{"compound": "Al₄ZnAg₃Ba₂", "space_group": "P4̄m2, no. 115", "system": "neutral Zn-on-Al antisite (site 2 of 3), 40-atom cell", "method": "DFT (r2SCAN)", "mean outward relaxation of the nearest neighbours around the defect [Å]": 0.024, "maximum atomic displacement in the host lattice [Å]": 0.059}
{"compound": "In3GaAs4", "space_group": "P-4m2", "system": "neutral In-on-Ga antisite, 32-atom cell", "method": "DFT (r2SCAN)", "mean outward relaxation of the nearest neighbours around the defect [Å]": 0.133, "maximum atomic displacement in the host lattice [Å]": 0.134}
{"compound": "Nb₂Ta₄HfC₇", "space_group": "C2/m, no. 12", "system": "neutral vacant C site (next to 2 Nb and 4 Ta), 28-atom cell", "method": "DFT (r2SCAN)", "mean outward relaxation of the nearest neighbours around the defect [Å]": 0.078, "maximum atomic displacement in the host lattice [Å]": 0.132}
{"compound": "IrCo3Si2", "space_group": "Pmc21", "system": "neutral Ir-on-Co antisite (next to 4 Si), 24-atom cell", "method": "DFT (r2SCAN)", "mean outward relaxation of the nearest neighbours around the defect [Å]": 0.077, "maximum atomic displacement in the host lattice [Å]": 0.105}
{"compound": "Cd₇SSe₂Te₄", "space_group": "Cm, no. 8", "system": "neutral vacant Te site (site 1 of 4), 28-atom cell", "method": "DFT (r2SCAN)", "mean outward relaxation of the nearest neighbours around the defect [Å]": -0.369, "maximum atomic displacement in the host lattice [Å]": 0.967}
{"compound": "NbHf₂ScO₈", "space_group": "I4̄, no. 82", "system": "neutral vacant O site (3-fold site), 24-atom cell", "method": "DFT (r2SCAN)", "mean outward relaxation of the nearest neighbours around the defect [Å]": 0.196, "maximum atomic displacement in the host lattice [Å]": 0.690}
{"compound": "AlCuRhTi", "space_group": "F4̄3m, no. 216", "system": "neutral vacant Ti site, 32-atom cell", "method": "DFT (r2SCAN)", "mean outward relaxation of the nearest neighbours around the defect [Å]": -0.420, "maximum atomic displacement in the host lattice [Å]": 0.960}
{"compound": "CaLa2Cu4Si4", "space_group": "Immm", "system": "neutral La-on-Cu antisite (4-fold site), 33-atom cell", "method": "DFT (r2SCAN)", "mean outward relaxation of the nearest neighbours around the defect [Å]": 0.328, "maximum atomic displacement in the host lattice [Å]": 0.363}
{"compound": "Hf₂GeSiO₈", "space_group": "C2, no. 5", "system": "neutral vacant Hf site (site 1 of 2), 24-atom cell", "method": "DFT (r2SCAN)", "mean outward relaxation of the nearest neighbours around the defect [Å]": 0.196, "maximum atomic displacement in the host lattice [Å]": 0.486}
{"compound": "Pb₅SSe₃Te", "space_group": "Cm, no. 8", "system": "neutral Pb-on-Se antisite (site 3 of 3), 30-atom cell", "method": "DFT (r2SCAN)", "mean outward relaxation of the nearest neighbours around the defect [Å]": 0.097, "maximum atomic displacement in the host lattice [Å]": 0.149}
{"compound": "Ru2CoNi3Al6", "space_group": "P4mm", "system": "neutral Al-on-Ni antisite (next to 8 Al, 5 Ni and 1 Ru), 48-atom cell", "method": "DFT (r2SCAN)", "mean outward relaxation of the nearest neighbours around the defect [Å]": 0.047, "maximum atomic displacement in the host lattice [Å]": 0.113}
{"compound": "Ru2NiCu", "space_group": "P2/m", "system": "neutral Cu vacancy, 32-atom cell", "method": "DFT (r2SCAN)", "mean outward relaxation of the nearest neighbours around the defect [Å]": -0.035, "maximum atomic displacement in the host lattice [Å]": 0.049}
{"compound": "SnGeSb₄Te₈", "space_group": "Pm, no. 6", "system": "neutral Te-on-Sb antisite (site 2 of 4), 28-atom cell", "method": "r2SCAN+D3(BJ)", "mean outward relaxation of the nearest neighbours around the defect [Å]": 0.058, "maximum atomic displacement in the host lattice [Å]": 0.175}
{"compound": "Zn₃Pd", "space_group": "I4/mmm, no. 139", "system": "neutral vacant Pd site, 36-atom cell", "method": "DFT (r2SCAN)", "mean outward relaxation of the nearest neighbours around the defect [Å]": -0.033, "maximum atomic displacement in the host lattice [Å]": 0.191}
{"compound": "VS2N3Br2", "space_group": "P-1", "system": "neutral N vacancy (site 1 of 3), 32-atom cell", "method": "r2SCAN+D3(BJ)", "mean outward relaxation of the nearest neighbours around the defect [Å]": -0.308, "maximum atomic displacement in the host lattice [Å]": 0.609}
{"compound": "Na₂K₃RbAs₂", "space_group": "P3m1, no. 156", "system": "neutral vacant Na site (site 2 of 2), 32-atom cell", "method": "DFT (r2SCAN)", "mean outward relaxation of the nearest neighbours around the defect [Å]": 0.155, "maximum atomic displacement in the host lattice [Å]": 0.265}
{"compound": "BaAg2Al2", "space_group": "P4/nmm", "system": "neutral Ag vacancy (4-fold site), 30-atom cell", "method": "DFT (r2SCAN)", "mean outward relaxation of the nearest neighbours around the defect [Å]": -0.645, "maximum atomic displacement in the host lattice [Å]": 2.254}
{"compound": "Sc2V2GeSi", "space_group": "P4mm", "system": "neutral Sc-on-V antisite, 24-atom cell", "method": "DFT (r2SCAN)", "remark": "doubtful", "mean outward relaxation of the nearest neighbours around the defect [Å]": 0.110, "maximum atomic displacement in the host lattice [Å]": 0.138}
{"compound": "AgAuZrHf", "space_group": "P4mm, no. 99", "system": "neutral Zr-on-Hf antisite, 32-atom cell", "method": "DFT (r2SCAN)", "mean outward relaxation of the nearest neighbours around the defect [Å]": 0.008, "maximum atomic displacement in the host lattice [Å]": 0.013}
{"compound": "Fe₃CrV₄", "space_group": "P4/mmm, no. 123", "system": "neutral vacant Fe site (8-fold site), 32-atom cell", "method": "DFT-PBEsol", "mean outward relaxation of the nearest neighbours around the defect [Å]": -0.067, "maximum atomic displacement in the host lattice [Å]": 0.068}
{"compound": "Zn₂Cd₅S₄Se₃", "space_group": "R3m, no. 160", "system": "neutral vacant Se site (site 1 of 3), 42-atom cell", "method": "DFT (r2SCAN)", "mean outward relaxation of the nearest neighbours around the defect [Å]": -0.377, "maximum atomic displacement in the host lattice [Å]": 0.591}
{"compound": "ordered InSe₀.₇₅S₀.₂₅", "space_group": "P3m1, no. 156", "system": "neutral vacant In site (site 4 of 4), 32-atom cell", "method": "rev-vdW-DF2", "mean outward relaxation of the nearest neighbours around the defect [Å]": 0.040, "maximum atomic displacement in the host lattice [Å]": 1.185}
{"compound": "V₄C₃", "space_group": "Cmmm, no. 65", "system": "neutral vacant C site (site 2 of 2), 28-atom cell", "method": "DFT (r2SCAN)", "mean outward relaxation of the nearest neighbours around the defect [Å]": 0.065, "maximum atomic displacement in the host lattice [Å]": 0.075}
{"compound": "CuMnZrS4", "space_group": "Imma", "system": "neutral Zr vacancy, 28-atom cell", "method": "DFT (r2SCAN)", "mean outward relaxation of the nearest neighbours around the defect [Å]": -0.019, "maximum atomic displacement in the host lattice [Å]": 0.196}
{"compound": "RuMgAs", "space_group": "P6̄2m, no. 189", "system": "neutral vacant As site (next to 3 Mg and 6 Ru), 54-atom cell", "method": "DFT (r2SCAN)", "mean outward relaxation of the nearest neighbours around the defect [Å]": -0.107, "maximum atomic displacement in the host lattice [Å]": 0.817}
{"compound": "Au₅Ca₄Si₃", "space_group": "Cm, no. 8", "system": "neutral vacant Ca site (next to 6 Au, 4 Ca and 6 Si), 36-atom cell", "method": "DFT (r2SCAN)", "mean outward relaxation of the nearest neighbours around the defect [Å]": -0.030, "maximum atomic displacement in the host lattice [Å]": 0.126}
{"compound": "YGa3Al2", "space_group": "P-3m1", "system": "neutral Ga vacancy (14-fold site), 36-atom cell", "method": "DFT (r2SCAN)", "mean outward relaxation of the nearest neighbours around the defect [Å]": -0.003, "maximum atomic displacement in the host lattice [Å]": 0.036}
{"compound": "YSc4In3N8", "space_group": "C2/m", "system": "neutral N vacancy (next to 2 In, 2 Sc and 2 Y), 32-atom cell", "method": "DFT (r2SCAN)", "mean outward relaxation of the nearest neighbours around the defect [Å]": 0.004, "maximum atomic displacement in the host lattice [Å]": 0.196}
{"compound": "SnIn₃Cu₈", "space_group": "P3m1, no. 156", "system": "neutral In-on-Cu antisite (site 1 of 4), 36-atom cell", "method": "DFT (r2SCAN)", "mean outward relaxation of the nearest neighbours around the defect [Å]": 0.099, "maximum atomic displacement in the host lattice [Å]": 0.124}
{"compound": "ilmenite MnCoO₃", "system": "neutral vacant Mn site, 40-atom cell", "method": "DFT (r2SCAN)", "mean outward relaxation of the nearest neighbours around the defect [Å]": 0.189, "maximum atomic displacement in the host lattice [Å]": 0.266}
{"compound": "ordered SnSe₁.₅Te₀.₅", "space_group": "Pm, no. 6", "system": "neutral Te-on-Sn antisite (next to 5 Se and 1 Te), 24-atom cell", "method": "r2SCAN+D3(BJ)", "mean outward relaxation of the nearest neighbours around the defect [Å]": 0.084, "maximum atomic displacement in the host lattice [Å]": 0.176}
{"compound": "Ru₂WNbTa₂", "space_group": "Cmmm, no. 65", "system": "neutral Nb-on-Ru antisite, 24-atom cell", "method": "DFT (r2SCAN)", "mean outward relaxation of the nearest neighbours around the defect [Å]": 0.014, "maximum atomic displacement in the host lattice [Å]": 0.045}